compound & symmetry & system & method & remark & result \\
\hline
Si–O cleavage reaction Si(CH$_3$)(OH)$_2$–OSiH$_3$ + 2 HF in water (cluster model of low-k OSG) & - & 1 M pre-complexed etchant, +3 explicit H2O, associative route & PBE0-D3(BJ)/SMD//B3LYP-D4 & this method missed its lab check & relative Gibbs energy of the pre-reactive complex (25 °C, separated reactants as zero) 21.5 kJ mol⁻¹; activation free energy from the separated reactants to the first transition state (Si–F bond formation) at 25 °C 72.2 kJ mol⁻¹; ΔG(INT1, adduct) at 25 °C relative to separated reactants 57.3 kJ mol⁻¹; ΔG(separated reactants → TS2) at 25 °C with 3 H transfers in TS2 59.5 kJ mol⁻¹; relative Gibbs energy of the adduct INT2 (25 °C, separated reactants as zero) 51.1 kJ mol⁻¹; product-complex free energy at 25 °C, referenced to the free reactants 11.5 kJ mol⁻¹ \\
Os3Sn7 & Im-3m & r2SCAN structure & r2SCAN+SOC + Boltzmann transport with a constant mean free path & the same calculation in r2SCAN missed its lab check & apparent carrier conc. n$_{Hall}$ at 295 K (from magnitude of avg. R$_H$) 0.279 ×10²² cm⁻³; Hall mobility at 295 K divided by the mean free path in nm 6.08 cm²/Vs \\
monoclinic (P21/c) ZrO2 & - & clamped to the polar phase's (011) plane at +2% biaxial strain, in its own lowest orientation & HSE06 on r2SCAN+rVV10 geometries & not checked against measurements & calculated bandgap 5.51 eV \\
CH$_3$CH$_2$OH* → CH$_2$CH$_2$OH* + H* on Rh(111) & - & - & r2SCAN+rVV10//rev-vdW-DF2 & not checked against measurements; the slab's lower magnetic state isn't used & reaction energy with each species adsorbed separately -0.15 eV \\
amorphous HfO$_2$ with 6.7×10¹⁴ OH/cm² & - & (cyclopentadienyl)tris(dimethylamido)hafnium adsorbed on a full inhibitor layer of butanoic acid (bound by nPrCOOH + OH* → C4H7O2* + H2O; 5.0 per nm²), supercell area of 1.19 nm² & transition-state theory on ωB97M-V//r2SCAN+rVV10 & not checked against measurements; one patch of a glass that a learned potential made; with estimated vibrations & Arrhenius activation energy for molecular desorption (250 °C) 0.86 eV; log10 k$_{des}$ (k$_{des}$ in s⁻¹) for desorption of the intact molecule at 150 °C 8.8; log10 k$_{des}$ (k$_{des}$ in s⁻¹) for desorption of the intact molecule at 250 °C 10.8; log10 k$_{des}$ (k$_{des}$ in s⁻¹) for desorption of the intact molecule at 350 °C 12.1 \\
otherwise uncovered (001) face of germanium in its 2×1 reconstruction & - & band of the Ge-H stretch of GeH bonded to three Ge (one mode per cell) at the reacting site before the step I* + H* → HI(g) (at facing atoms of two dimer rows (Ge-I and Ge-H)), simulation cell of 2.6 nm² & rev-vdW-DF2 & - & harmonic vibrational frequency 1982 cm⁻¹ \\
Au & Fm$\bar{3}$m, #225 & Se_Au at the (111) intrinsic stacking fault, vs. its position in the bulk host & r2SCAN (VASP) & not checked against measurements & segregation energy in a hexagonally stacked layer 1.2 Å from the fault centre -0.102 eV; E$_{seg}$ (cubic stacking, 3.6 Å from the fault midplane) -0.055 eV; E$_{seg}$ (cubic stacking, 6.0 Å from the fault midplane) -0.013 eV; E$_{seg}$ (cubic stacking, 10.7 Å from the fault midplane) -0.001 eV \\
the reaction SiHCl3* → SiCl3* + H* on Co/Si-terminated CoSi2(110) & - & - & RPBE//rev-vdW-DF2 & not checked against measurements & reaction energy with each species adsorbed separately -0.56 eV \\
gas-phase reaction ZrCp2Cl2 + HF → ZrCpFCl2 + CpH & - & - & transition-state theory on ωB97M-V//PBE0-D3(BJ) & not checked against measurements; the barrier from the reactants' complex may be much higher & log10(k′/s⁻¹), with k′ the pseudo-first-order rate constant at 100 Pa co-reactant and 200 °C -7.6; log10(k′/s⁻¹), with k′ the pseudo-first-order rate constant at 100 Pa co-reactant and 300 °C -5.9; log10(k′/s⁻¹), with k′ the pseudo-first-order rate constant at 100 Pa co-reactant and 400 °C -4.6 \\
free pair of neutral aluminum and scandium atoms & - & lowest electronic state found, head-on collision, vs. center-of-mass energy & scalar-relativistic r2SCAN & not checked against measurements & apsis of the collision at 1 eV 1.946 Å; apsis of the collision at 3 eV 1.773 Å; apsis of the collision at 10 eV 1.474 Å; apsis of the collision at 30 eV 1.211 Å; apsis of the collision at 100 eV 0.928 Å; apsis of the collision at 300 eV 0.647 Å \\
diamond cubic Si & - & $\mathrm{Sn_{Si}}$-$\mathrm{N_{Si}}$ associate, charge 0, spin 1/2, about C3v symmetry, nucleus: Si with 1 N at 1.87 Å and 3 Si at 2.36 to 2.43 Å, 3.61 Å from the atom with the most spin, mean of 3 alike & hybrid DFT (HSE06) & the isotropic part lacks core polarization & ²⁹Si isotropic hyperfine coupling constant 4.84 MHz; axial spin-dipolar term b of the ²⁹Si A-tensor (A∥ = a$_{iso}$ + 2b) -1.71 MHz \\
aqueous Hf–N bond cleavage by H$_2$O$_2$ (O–O bond intact) in the Hf(OH)$_3$-NHHf(OH)$_3$ cluster model of an oxidized hafnium nitride surface & - & microsolvated by 3 extra waters, 1 mol/L etchant, metal binds the entering ligand first & r2SCAN-D4/SMD//B3LYP-D4 & this method missed its lab check; no saddle was found, so a constrained structure stands in for it; includes the metal's uptake of water; the metal may hold too few waters; forms with a further bridge, which can be much lower, were left out & Gibbs energy ΔG of the Hf–N bond-breaking transition state TS3 at 25 °C referenced to infinitely separated reactants -120.0 kJ mol⁻¹ \\
gas-phase abstraction Ni(tmeda)Cl2 + CH3 → Ni(CH3N(CH2)CH2CH2N(CH3)CH3)Cl2 + CH4 & - & tmeda: tetramethylethylenediamine & ωB97X-D3(BJ) & spin-contaminated & ΔS‡ (298 K, 1 bar, doublet path, vs. separated reactants) -163.0 J/(mol K); ZPVE term in the enthalpy barrier for the doublet channel with respect to infinitely separated reactants 5.1 kJ mol⁻¹ \\
glassy InGaZnO$_4$ & - & O atom (bonded to 1 In, 1 Ga and 1 Zn; 2.06 Å from the defect) at interstitial H (charge -1; as a hydroxyl; nearest metals Ga at 2.4 Å, Zn at 2.7 Å, In at 2.7 Å, Ga at 2.9 Å and Ga at 3.0 Å) & DFT (r2SCAN) & such values missed their lab check; a learned potential made the glass; metals trap two of the electrons, and in HSE06 such forms are almost never as stable as charge +1; includes a lasting rearrangement of the glass & C_Q(¹⁷O) 4.07 MHz; η (EFG) 0.49 \\
beta-Si$_3$N$_4$ (0001) surface, 6.0 NH$_2$/nm² + 6.0 NH/nm² & - & reaction N-MoCl4* + N2H4 → N-MoCl3(NHNH2)* + HCl (co-reactant's ligand exchange; following N-H* + MoCl5 → N-MoCl4* + HCl; the grafted Mo is bonded to one N of the surface; one surface proton has also moved), surface supercell of 1.50 nm² & r2SCAN+rVV10 & the saddle may be that of another motion & ΔZPE‡ (transition state minus adsorbed state) -0.17 eV; change in the transition-state energy on including ZPE, versus separated reactants -0.08 eV \\
a-In–Ga–Zn–O with cation ratio In:Ga:Zn = 2:3:1 & - & O atom (bonded to 2 In, 1 Ga and 1 Zn; 3.21 Å from the defect) at an O vacancy holding two H (charge +2; as one H on metal and a hydroxyl; the missing O was bonded to 1 In and 2 Ga; nearest metals Ga at 2.0 Å, In at 2.0 Å, Ga at 2.5 Å, Zn at 3.5 Å and Ga at 3.5 Å) & DFT (r2SCAN) & such values missed their lab check; a learned potential made the glass & C_Q(¹⁷O) -2.86 MHz; η (EFG) 0.32 \\
ligand substitution [Ru(H$_2$O)$_6$]³⁺ + C$_3$H$_5$O$_3$⁻ → [Ru(C$_3$H$_5$O$_3$)(H$_2$O)$_4$]²⁺ + 2 H$_2$O in water & - & ligand, in any protonation state: L-lactate & PBE0-D3(BJ)/SMD//B3LYP-D4 with no outer waters & the same calculation in ωB97M-V/SMD missed its lab check; the method's mean absolute error on like measurements is 8.8 log units & base-10 logarithm of the binding constant K at 25 °C 14.9 \\
a-In–Ga–Zn–O with cation ratio In:Ga:Zn = 1:3:2 & - & O atom (bonded to 3 Ga; 3.77 Å from the defect) at interstitial H (charge -1; as a hydroxyl; nearest metals Ga at 2.4 Å, Zn at 2.5 Å, In at 3.1 Å, Ga at 3.4 Å and Zn at 3.7 Å) & DFT (r2SCAN) & not checked against measurements; a learned potential made the glass; it may ionize in a larger cell; metals trap two of the electrons, and in HSE06 such forms are almost never as stable as charge +1; without the cell's charged background, about 0.2 eV higher per unit of positive charge; with the core hole its sign may differ & O 1s BE shift (initial state only) vs. mean O BE of the defect-free film 0.51 eV; initial-state O 1s core-level shift (CLS) from the same atom's binding energy in the pristine structure -0.15 eV \\
gaseous Ti(NEtMe)⁻ & - & triplet, anion of: (ethylmethylamido)titanium & ωB97X-D3(BJ) & - & distance between the titanium and nitrogen atoms 1.995 Å \\
a-In–Ga–Zn–O with cation ratio In:Ga:Zn = 4:2:3 & - & O atom (bonded to 3 In at 2.06 to 2.11 Å), undefected host, quenched structure no. 6 & DFT (r2SCAN) & such values missed their lab check; a learned potential made the glass & C_Q(¹⁷O) 4.56 MHz; η (EFG) 0.43 \\
cleavage of the V–O bond by HCl in water for the VO(OH)$_2$-OVO(OH)$_2$ cluster model of V$_2$O$_5$ & - & 3 additional explicit water molecules, 1 M preassociated etchant, incoming ligand binds to the metal first & PBE0-D3(BJ)/SMD//B3LYP-D4 & this method missed its lab check; the metal has fewer neighbors than in many solids, so may react far more easily than its film; the metal may hold too few waters; ωB97M-V's barriers on metals are below measured ones; forms with a further bridge, which can be much lower, were left out & Gibbs free energy barrier at 25 °C (largest rise from the reactants or any preceding minimum) 60.8 kJ mol⁻¹; lg(k/s⁻¹) per bond from Eyring theory at 25 °C and c(preassociated etchant) = 1 mol/L 2.1 \\
reaction of adsorbed IrCl3 with adsorbed SiCl3 to give adsorbed IrCl2 and SiCl4 on silicon-terminated IrSi(011) (lattice constants b < a < c) & - & - & optB88-vdW//rev-vdW-DF2 & the same calculation in rev-vdW-DF2 missed its lab check; a bond is so stretched that an adsorbate may be little more than its pieces; the barrier may be far too high, as the path may not begin at the reactant's lowest pose; the path may not begin at the reactant's pose; further bonds break past the saddle & activation barrier from reactants adsorbed at infinite separation 1.41 eV \\
a-Ga-Zn-O (cation ratio Ga:Zn = 5:1) & - & O atom (neighbours Ga at 1.79 Å (which has 3 O), Ga at 1.82 Å (4 O), Zn at 2.08 Å (5 O); 3.11 Å from the defect) at an O vacancy holding one H (charge 0; as H on metal; the missing O was bonded to 2 Ga and 1 Zn; nearest metals Ga at 1.8 Å, Ga at 2.0 Å, Zn at 2.4 Å, Ga at 3.1 Å and Ga at 3.1 Å) & DFT (r2SCAN) & a learned potential made the glass; this form is never the stable one in HSE06 & s contribution to the local spin moment in the PAW sphere 0.001 electrons; p component of the local spin magnetization in the PAW sphere 0.062 electrons \\
a-In–Ga–Zn–O with cation ratio In:Ga:Zn = 1:3:6 & - & Zn atom (bonded to 4 O; to 5 O without the defect; 3.75 Å from the defect) at interstitial H (charge -1; as H on metal; nearest metals Zn at 1.7 Å, In at 1.9 Å, Zn at 2.8 Å, Zn at 2.9 Å and Zn at 3.2 Å) & DFT (r2SCAN) & such values missed their lab check; a learned potential made the glass; usually not the lowest form at this charge & C_Q (e²qQ/h) of ⁶⁷Zn -16.9 MHz; η (EFG) 0.62 \\
pristine Mo(110) & - & reaction MoO2Cl2 → MoO2Cl* + Cl* at a full inhibitor layer of methanethiol (bound by MeSH → CH3S* + ½ H2; 7.8 per nm²), less one molecule per cell,, supercell area of 1.54 nm² & rev-vdW-DF2//r2SCAN+rVV10 & not checked against measurements & E$_{TS}$ − E(separated reactants) -0.29 eV; ΔE‡ (from the adsorbed state) 1.84 eV \\
gaseous La(CF3)2 & - & name: bis(trifluoromethyl)lanthanum & ωB97M-V//ωB97X-D3(BJ) & - & contribution of lanthanum 5d atomic orbitals to the molecular orbital that loses an electron on vertical ionization 52 %; contribution of lanthanum 6s atomic orbitals to the molecular orbital that loses an electron on vertical ionization 40 %; hole-orbital weight outside the occupied free-atom shells (vertical ionization) 8 %; root-mean-square orbital radius r$_{rms}$ of the electron removed by vertical ionization 2.1 Å \\
a free-standing (-111) film of 5 cation layers cut from monoclinic (P21/c) Hf0.5Zr0.5O2 & - & Hf and Zr in alternate planes, at -3% biaxial strain, bare & r2SCAN+rVV10 & this method missed its lab check & Δd_1,2/d$_{bulk}$ (cation layers counted from the higher-vacuum-level face) 0.2 %; Δd_2,3/d$_{bulk}$ (cation layers counted from the higher-vacuum-level face) 0.0 %; Δd_3,4/d$_{bulk}$ (cation layers counted from the higher-vacuum-level face) 0.0 %; Δd_4,5/d$_{bulk}$ (cation layers counted from the higher-vacuum-level face) 0.3 % \\
amorphous Al2O3 with 7.2 OH per nm² & - & reaction MoOF4 → MoOF3* + F* (with one of the surface's OH pulled off it and onto the Mo), 1.11 nm² cell & rev-vdW-DF2//r2SCAN+rVV10 & not checked against measurements; one patch of a glass that a learned potential made; the slab has a lower form & energy change of reaction from isolated reactants to adsorbed products -1.89 eV \\
gas-phase ligand exchange between SiH(CH$_3$)$_3$ and SiH$_2$Cl$_2$ to form SiHCl(CH$_3$)$_2$ and SiH$_2$ClCH$_3$ & - & - & transition-state theory with Eckart tunneling on CCSD(T)//ωB97X-D3(BJ) & not checked against measurements & log10 of the high-pressure-limit rate constant (cm³ molecule⁻¹ s⁻¹) at 100 °C -48.8; log10 of the high-pressure-limit rate constant (cm³ molecule⁻¹ s⁻¹) at 200 °C -41.7; log10 of the high-pressure-limit rate constant (cm³ molecule⁻¹ s⁻¹) at 300 °C -37.0; log10 of the high-pressure-limit rate constant (cm³ molecule⁻¹ s⁻¹) at 400 °C -33.7 \\
amorphous indium gallium zinc oxide (In:Ga:Zn = 2:1:2 in atomic ratio) with interstitial hydrogen & - & simulation cell of 161 atoms, sample ID 7 & HSE06 + transition-state theory with r2SCAN prefactors & a learned potential made the glass; the activation energy is too high, to judge by measurements & log D (base 10, D in cm²/s) for the +1 charge state at 100 °C -19.5; log D (base 10, D in cm²/s) for the +1 charge state at 200 °C -15.5; log D (base 10, D in cm²/s) for the +1 charge state at 300 °C -12.9; log D (base 10, D in cm²/s) for the +1 charge state at 400 °C -11.1 \\
zinc-blende InP & - & $\mathrm{H_{i}}$-$\mathrm{V_{P}}$ associate, charge +2, atom: In with 3 P at 2.50 to 2.51 Å, 3.0 Å from the defect & HSE06 ΔSCF on r2SCAN geometries & such values missed their lab check, which had only other elements; one k-point can split like atoms by about 0.3 eV & In 3d XPS chemical shift relative to the defect-free host 1.12 eV \\
[MoO$_2$(C$_3$H$_4$O$_3$)(OH)(H$_2$O)]⁻ in aqueous solution & - & distorted octahedral, singlet, ligand bound by 1 alcohol O and 1 carboxyl O; ligand, in any protonation state: L-lactate & B3LYP-D4/C-PCM with no outer waters & - & length of the O–H bond to the most positive H atom 0.970 Å; E$_{ZPE}$ 305.3 kJ mol⁻¹; number of atoms coordinated to Mo 6 \\